Simulation summary

rev-vdW-DF2 gives N* on Ir(111) with 2.9 pre-adsorbed PF3* per nm² (cell cross-section 1.03 nm^2) a shortest bond from adsorbate N to surface Ir of 1.94 Å.